Simulation summary

Compound & Case & Functional & Remark & ²H C_Q [MHz] & EFG asymmetry parameter η \\
\hline
a-InGaZnO4 at a low density of 4.75 g/cm³ & H atom (neighbours Zn at 1.71 Å (which has 3 O), Zn at 1.86 Å (3 O); nearest O at 2.61 and 2.64 Å) at an O vacancy holding two H (charge 0; as two H on metals; the missing O was bonded to 1 In and 3 Zn; nearest metals Zn at 1.9 Å, In at 2.0 Å, Zn at 2.1 Å, Zn at 2.9 Å and Zn at 3.1 Å) & HSE06 on r2SCAN geometries & such values missed their lab check, which had only other elements; a learned potential made the glass & 0.031 & 0.89 \\
amorphous In-Ga-Zn oxide (In:Ga:Zn = 10:1:1) & H atom (of a hydroxyl; nearest O at 0.992 and 1.69 Å; its O has In at 2.12 Å (which has 6 O), In at 2.12 Å (5 O)) at interstitial H (charge -1; as a hydroxyl; nearest metals In at 2.6 Å, In at 2.6 Å, In at 2.6 Å, In at 2.7 Å and In at 3.4 Å) & HSE06 on r2SCAN geometries & such values missed their lab check, which had only other elements; a learned potential made the glass; it may ionize in a larger cell; metals trap two of the electrons, and in HSE06 such forms are almost never as stable as charge +1 & 0.210 & 0.10 \\
amorphous In-Zn-O with In:Zn = 1:2 & H atom (neighbours Zn at 1.76 Å (which has 3 O), In at 1.92 Å (4 O), Zn at 1.94 Å (4 O); nearest O at 2.58 and 2.70 Å) at an O vacancy holding one H (charge +1; as H on metal; the missing O was bonded to 1 In and 2 Zn; nearest metals Zn at 1.9 Å, In at 2.0 Å, Zn at 2.0 Å, In at 3.2 Å and Zn at 3.3 Å) & HSE06 on r2SCAN geometries & such values missed their lab check, which had only other elements; a learned potential made the glass & -0.045 & 0.76 \\
a-In–Ga–Zn–O with cation ratio In:Ga:Zn = 2:2:1 & H atom (of a hydroxyl; nearest O at 1.004 and 1.62 Å; its O has Ga at 1.92 Å (which has 5 O), In at 2.29 Å (6 O), In at 2.43 Å (5 O)) at interstitial H (charge -1; as a hydroxyl; nearest metals Ga at 2.4 Å, Zn at 2.6 Å, Zn at 2.6 Å, In at 2.8 Å and Ga at 2.9 Å) & HSE06 on r2SCAN geometries & such values missed their lab check, which had only other elements; a learned potential made the glass; it may ionize in a larger cell; metals trap two of the electrons, and in HSE06 such forms are almost never as stable as charge +1 & 0.188 & 0.03 \\
a-Ga2O3 & H atom (neighbours Ga at 1.57 Å (which has 4 O); nearest O at 2.60 and 2.63 Å) at an O vacancy holding one H (charge -1; as H on metal; the missing O was bonded to 3 Ga; nearest metals Ga at 1.7 Å, Ga at 1.9 Å, Ga at 2.2 Å, Ga at 2.7 Å and Ga at 3.2 Å) & LAK on r2SCAN geometries & such values missed their lab check, which had only other elements; a learned potential made the glass; metals trap two of the electrons, and in HSE06 such forms are almost never as stable as charge +1 & 0.080 & 0.12 \\
a-In2O3 & H atom (neighbours In at 1.89 Å (which has 4 O), In at 1.91 Å (5 O); nearest O at 2.80 and 2.92 Å) at an O vacancy holding one H (charge +1; as H on metal; the missing O was bonded to 3 In; nearest metals In at 1.9 Å, In at 2.0 Å, In at 2.9 Å, In at 3.6 Å and In at 3.7 Å) & LAK on r2SCAN geometries & such values missed their lab check, which had only other elements; a learned potential made the glass & 0.068 & 0.16 \\
amorphous Ga-Zn-O with Ga:Zn = 5:1 & H atom (neighbours Ga at 1.55 Å (which has 4 O); nearest O at 2.36 and 2.46 Å) at interstitial H (charge -1; as H on metal; nearest metals Ga at 1.6 Å, Ga at 2.4 Å, Ga at 2.9 Å, Ga at 3.0 Å and Zn at 3.1 Å) & r²SCAN & such values missed their lab check, which had only other elements; a learned potential made the glass; usually not the lowest form at this charge & 0.080 & 0.11 \\
a-In–Ga–Zn–O with cation ratio In:Ga:Zn = 4:2:3 & H atom (neighbours In at 1.88 Å (which has 5 O), Ga at 1.97 Å (4 O), Ga at 2.06 Å (4 O); nearest O at 2.43 and 2.44 Å) at interstitial H (charge -1; as H on metal; nearest metals In at 1.9 Å, Ga at 2.0 Å, Ga at 2.1 Å, Ga at 2.8 Å and Zn at 3.4 Å) & r²SCAN & such values missed their lab check, which had only other elements; a learned potential made the glass; usually not the lowest form at this charge & -0.037 & 0.47 \\
a-In–Ga–Zn–O with cation ratio In:Ga:Zn = 4:1:1 & H atom (of a hydroxyl; nearest O at 1.007 and 1.61 Å; its O has Ga at 1.85 Å (which has 4 O), In at 2.16 Å (4 O)) at an O vacancy holding two H (charge +2; as one H on metal and a hydroxyl; the missing O was bonded to 2 In, 1 Ga and 1 Zn; nearest metals In at 1.6 Å, Ga at 2.4 Å, In at 2.5 Å, Zn at 2.8 Å and In at 3.7 Å) & LAK on r2SCAN geometries & such values missed their lab check, which had only other elements; a learned potential made the glass & 0.176 & 0.14 \\
amorphous In-Ga-O with In:Ga = 1:1 & H atom (of a hydroxyl; nearest O at 0.971 and 2.31 Å; its O has Ga at 1.89 Å (which has 4 O), In at 2.28 Å (6 O)) at an O vacancy holding two H (charge +2; as one H on metal and a hydroxyl; the missing O was bonded to 1 In and 2 Ga; nearest metals Ga at 1.8 Å, Ga at 1.9 Å, In at 2.4 Å, Ga at 3.4 Å and In at 3.8 Å) & r²SCAN & such values missed their lab check, which had only other elements; a learned potential made the glass & 0.283 & 0.05 \\
a-In–Ga–Zn–O with cation ratio In:Ga:Zn = 3:2:1 & H atom (neighbours In at 1.78 Å (which has 4 O), Zn at 2.03 Å (4 O); nearest O at 2.55 and 2.82 Å) at an O vacancy holding two H (charge 0; as two H on metals; the missing O was bonded to 2 In and 1 Zn; nearest metals In at 2.0 Å, Zn at 2.3 Å, In at 2.4 Å, Ga at 2.8 Å and Ga at 3.4 Å) & r²SCAN & such values missed their lab check, which had only other elements; a learned potential made the glass & 0.060 & 0.15 \\
a-In–Ga–Zn–O with cation ratio In:Ga:Zn = 1:3:2 & H atom (neighbours Ga at 1.56 Å (which has 4 O); nearest O at 2.57 and 2.69 Å; H at 2.27 Å) at an O vacancy holding two H (charge 0; as two H on metals; the missing O was bonded to 2 Ga and 1 Zn; nearest metals Ga at 1.9 Å, Ga at 2.0 Å, Zn at 2.2 Å, Ga at 3.1 Å and Ga at 3.2 Å) & HSE06 on r2SCAN geometries & such values missed their lab check, which had only other elements; a learned potential made the glass & 0.076 & 0.15 \\
a-In–Ga–Zn–O with cation ratio In:Ga:Zn = 1:4:1 & H atom (of a hydroxyl; nearest O at 0.976 and 2.06 Å; its O has Ga at 1.97 Å (which has 5 O), Ga at 2.03 Å (5 O)) at interstitial H (charge +1; as a hydroxyl; nearest metals Ga at 2.5 Å, Ga at 2.5 Å, Ga at 2.7 Å, Ga at 2.7 Å and Ga at 2.8 Å) & r²SCAN & such values missed their lab check, which had only other elements; a learned potential made the glass & 0.264 & 0.03 \\
amorphous In-Zn oxide (In:Zn = 1:3) & H atom (neighbours In at 1.73 Å (which has 5 O), Zn at 1.73 Å (3 O); nearest O at 2.23 and 2.53 Å) at an O vacancy holding one H (charge -1; as H on metal; the missing O was bonded to 3 In and 1 Zn; nearest metals In at 1.7 Å, Zn at 2.0 Å, Zn at 2.2 Å, Zn at 2.7 Å and Zn at 3.0 Å) & LAK on r2SCAN geometries & such values missed their lab check, which had only other elements; a learned potential made the glass; it may ionize in a larger cell; metals trap two of the electrons, and in HSE06 such forms are almost never as stable as charge +1 & 0.085 & 0.18 \\
a-In–Ga–Zn–O with cation ratio In:Ga:Zn = 3:1:1 & H atom (of a hydroxyl; nearest O at 0.980 and 1.94 Å; its O has In at 2.16 Å (which has 5 O), In at 2.27 Å (6 O)) at interstitial H (charge -1; as a hydroxyl; nearest metals In at 2.7 Å, In at 2.7 Å, In at 2.9 Å, In at 3.0 Å and Ga at 3.0 Å) & HSE06 on r2SCAN geometries & such values missed their lab check, which had only other elements; a learned potential made the glass; metals trap two of the electrons, and in HSE06 such forms are almost never as stable as charge +1 & 0.252 & 0.01 \\
a-In–Ga–Zn–O with cation ratio In:Ga:Zn = 2:1:1 & H atom (neighbours In at 1.86 Å (which has 4 O), Zn at 1.94 Å (3 O), In at 2.28 Å (5 O); nearest O at 2.55 and 2.58 Å) at an O vacancy holding two H (charge 0; as two H on metals; the missing O was bonded to 3 In and 1 Zn; nearest metals In at 2.0 Å, In at 2.2 Å, In at 2.3 Å, Zn at 3.1 Å and Ga at 3.6 Å) & r²SCAN & such values missed their lab check, which had only other elements; a learned potential made the glass & 0.051 & 0.29 \\
amorphous In-Zn-O with In:Zn = 2:1 & H atom (neighbours Zn at 1.56 Å (which has 3 O), In at 1.99 Å (3 O), In at 2.36 Å (5 O); nearest O at 2.53 and 2.54 Å) at an O vacancy holding one H (charge -1; as H on metal; the missing O was bonded to 3 In and 1 Zn; nearest metals In at 1.8 Å, In at 2.0 Å, Zn at 2.1 Å, In at 3.2 Å and In at 3.4 Å) & LAK on r2SCAN geometries & such values missed their lab check, which had only other elements; a learned potential made the glass; it may ionize in a larger cell; metals trap two of the electrons, and in HSE06 such forms are almost never as stable as charge +1; includes a lasting rearrangement of the glass & 0.064 & 0.60 \\
amorphous In-Ga-O with In:Ga = 1:5 & H atom (of a hydroxyl; nearest O at 0.978 and 2.04 Å; its O has Ga at 2.07 Å (which has 5 O), In at 2.24 Å (6 O), In at 2.26 Å (6 O)) at interstitial H (charge +1; as a hydroxyl; nearest metals In at 2.4 Å, Ga at 2.5 Å, In at 2.6 Å, Ga at 3.0 Å and Ga at 3.4 Å) & HSE06 on r2SCAN geometries & such values missed their lab check, which had only other elements; a learned potential made the glass & 0.261 & 0.04 \\
a-In–Ga–Zn–O with cation ratio In:Ga:Zn = 3:1:2 & H atom (of a hydroxyl; nearest O at 0.972 and 2.23 Å; its O has In at 2.17 Å (which has 5 O), In at 2.29 Å (5 O), In at 2.38 Å (5 O)) at an O vacancy holding two H (charge +2; as one H on metal and a hydroxyl; the missing O was bonded to 4 In; nearest metals In at 2.0 Å, In at 2.2 Å, In at 2.3 Å, In at 2.5 Å and Ga at 3.5 Å) & r²SCAN & such values missed their lab check, which had only other elements; a learned potential made the glass; includes a lasting rearrangement of the glass & 0.280 & 0.04 \\
amorphous In-Ga-O with In:Ga = 1:2 & H atom (of a hydroxyl; nearest O at 0.978 and 1.74 Å; its O has Ga at 1.92 Å (which has 5 O), In at 2.27 Å (6 O)) at interstitial H (charge -1; as a hydroxyl; nearest metals Ga at 2.3 Å, Ga at 2.6 Å, Ga at 2.7 Å, In at 2.8 Å and Ga at 3.1 Å) & r²SCAN & such values missed their lab check, which had only other elements; a learned potential made the glass; metals trap two of the electrons, and in HSE06 such forms are almost never as stable as charge +1; includes a lasting rearrangement of the glass & 0.246 & 0.10 \\
a-In–Ga–Zn–O with cation ratio In:Ga:Zn = 5:1:3 & H atom (of a hydroxyl; nearest O at 1.005 and 1.68 Å; its O has In at 2.21 Å (which has 6 O), In at 2.33 Å (6 O), In at 2.44 Å (5 O)) at interstitial H (charge +1; as a hydroxyl; nearest metals In at 2.5 Å, In at 2.6 Å, In at 2.7 Å, In at 2.7 Å and In at 3.0 Å) & r²SCAN & such values missed their lab check, which had only other elements; a learned potential made the glass & 0.180 & 0.10 \\
amorphous Ga-Zn-O with Ga:Zn = 2:1 & H atom (neighbours Ga at 1.64 Å (which has 3 O), Ga at 1.87 Å (4 O); nearest O at 2.50 and 2.59 Å) at an O vacancy holding one H (charge +1; as H on metal; the missing O was bonded to 3 Ga; nearest metals Ga at 1.8 Å, Ga at 2.0 Å, Ga at 2.3 Å, Ga at 3.3 Å and Zn at 3.4 Å) & HSE06 on r2SCAN geometries & such values missed their lab check, which had only other elements; a learned potential made the glass & 0.082 & 0.23 \\
a-In–Ga–Zn–O with cation ratio In:Ga:Zn = 1:2:1 & H atom (neighbours Ga at 1.66 Å (which has 4 O), Zn at 1.92 Å (3 O), In at 2.40 Å (5 O); nearest O at 2.58 and 2.60 Å) at an O vacancy holding two H (charge 0; as two H on metals; the missing O was bonded to 1 In, 2 Ga and 1 Zn; nearest metals Zn at 1.9 Å, Ga at 2.0 Å, In at 2.2 Å, Ga at 3.0 Å and Ga at 3.2 Å) & HSE06 on r2SCAN geometries & such values missed their lab check, which had only other elements; a learned potential made the glass; includes a lasting rearrangement of the glass & 0.058 & 0.42 \\
amorphous In-Ga-Zn oxide (In:Ga:Zn = 1:3:6) & H atom (neighbours In at 2.04 Å (which has 5 O), In at 2.05 Å (5 O); nearest O at 2.49 and 2.53 Å) at an O vacancy holding one H (charge +1; as H on metal; the missing O was bonded to 2 In, 1 Ga and 1 Zn; nearest metals In at 1.8 Å, Zn at 2.2 Å, Ga at 2.2 Å, In at 2.5 Å and Zn at 3.4 Å) & LAK on r2SCAN geometries & such values missed their lab check, which had only other elements; a learned potential made the glass; includes a lasting rearrangement of the glass; the sign means little, as η is near 1 & 0.027 & 0.89 \\